First-principles data

PBEsol gives rock-salt gallium(II) telluride a density of states within about 0.4 eV of the Fermi energy of 0.372 states/eV per atom.
PBEsol predicts that monoclinic GeSiN2O (space group #8) has a formation enthalpy of -1.22 eV/atom.
PBEsol predicts that In2AlP3 (space group Imm2) has a volume per atom of 23.6 Å^3/atom.
PBEsol gives a (001) thin film of ScSb (scandium antimonide) (thickness of about 12 Å, with substitution of the outermost Sc by Y) a density of states within about 0.2 eV of the Fermi energy of 0.190 states/eV per atom.
optB86b-vdW predicts that the (001) surface of WMo2Si6 (space group C222) (6.6 Å film) (remark: doubtful: it includes the strain energy of another functional's geometry) has a surface energy σ of 2.32 J/m2.
PBEsol predicts that rhombohedral Ba2PCl(11-20) surface (space group #166) (t_film = 9.2 Å) has a valence band maximum below the vacuum level of 3.01 eV.
PBEsol gives a substitutional antimony impurity at the sulfur site (next to 1 Hg and 3 Zn) in trigonal Hg2Zn2S3Se (space group #156) (1 of 12 replaced) a lattice constant a of 4.011 Å, a c of 13.46 Å, an average bond length at the dopant site (4 nearest neighbors) of 2.573 Å and a per-atom volume change ΔV/V0 of 1.806 %.
PET-MAD-S 1.6 (machine-learned potential) predicts that Cs2NaAgF6 (space group I4/mmm) has a volume per atom of 17.7 Å^3/atom.
PBEsol predicts that a substitutional oxygen impurity at the fluorine site in orthorhombic PbF2 (lead(II) fluoride) (space group #71) (25% O-doped, under +1.6% (110) epitaxial strain) has a lattice constant a of 4.165 Å, a unit cell dimension b of 4.234 Å, a c of 5.995 Å, an average bond length at the dopant site (4 nearest neighbors) of 2.631 Å and a per-atom volume change ΔV/V0 of 1.410 %.
MACE-MPA-0 (machine-learned potential) gives monoclinic AlB3Sb2As2 (space group #6) a bulk modulus B0 of 87 GPa.
LDA gives a two-dimensional (2D) nanosheet of 3R-MoSSe (space group #160) (3-layer-thick film) an energy of cleavage of 0.38 J/m2.
PBE gives θ-aluminum oxide(0 0 1) surface (space group #12) (t_film = 22.0 Å) a valence band maximum below the vacuum level of 6.56 eV.